DFT results

With GW (G0W0@r2SCAN), we obtain for ZnHgSSe (space group P3m1, no. 156) (-1.5% (10-10) biaxial strain) a calculated energy band gap of 1.18 eV.
With HSE06, we obtain for ZrSnSe2Te2 (space group P-3m1) (on the lattice of ZrPtSe2Te2) a density of states within about 0.2 eV of the Fermi energy of 0.145 states/eV per atom.
Calculations on Sc3In3HfSe8 (space group R-3m, no. 166) with GGA-PBEsol yield a Hill shear modulus of 27.89 GPa, an isotropic Young's modulus in the Voigt–Reuss–Hill (VRH) scheme of 67.55 GPa, a c11 of 84.44 GPa, a c12 of 20.15 GPa, a c13 of 19.26 GPa and a c33 of 66.79 GPa.
With TPSS, we obtain for HfRhIn5 (space group P4/mmm, no. 123) an optical reflectivity at a wavelength of 589 nm of 54.86 %, a 589 nm refractive index of 3.272, an imaginary part of the refractive index at 589 nm of 3.278, a 193 nm refractive index of 0.744 and an imaginary part of the refractive index at 193 nm of 2.370.
With GGA-PBEsol, we obtain for Hf4NbMoN6 (space group Amm2, no. 38) a lowest ω_opt(Γ) (< 0 if imaginary) of 132.4 1/cm.
Calculations on C3H5N3O8 (space group Cmc21, no. 36) (external pressure of 4 GPa) with r2SCAN+D3(BJ) yield a maximum distance from C to its first-shell neighbors of 1.083 Å and a volume change of -13.91 %.
With SOGGA, we obtain for Mn2CoFe3 (space group Cmmm) a net magnetic moment μ of 0.14 μ_B/atom.
With PBEsol+D3(BJ), we obtain for C6H4ClNO2 (space group P1, no. 1) (external pressure of 4 GPa) a calculated energy band gap of 2.79 eV.